Computed values

At the optB86b-vdW on r²SCAN geometries level, a silver dopant on a carbon site in titanium carbosilicide (Ti3SiC2) (space group P6_3/mmc) (remark: not checked against measurements) shows a heat of solution of silver (references: bulk Ag, diamond-phase carbon) of 6.44 eV.

At the DD-PBE0 on r²SCAN geometries level, Ag_i in amorphous Ga2O3 (q = +1, midgap Fermi level, mean over the most stable site in each supercell) (remark: not checked against measurements; a learned potential made the glass) shows a solution energy relative to an isolated Ag atom of -2.66 eV.

According to RPBE on r²SCAN geometries, Y on Os's site in Os (space group P63/mmc) (remark: not checked against measurements) has a heat of solution of Y from bulk yttrium of 2.07 eV.

According to DD-PBE0 on r²SCAN geometries, an interstitial Ge atom in hydrogenated amorphous silicon containing 10 at.% hydrogen (charge state q = 0, lowest-energy site per supercell, averaged over supercells) (remark: not checked against measurements; a learned potential made the glass) has a solution energy relative to an isolated Ge atom of -3.93 eV.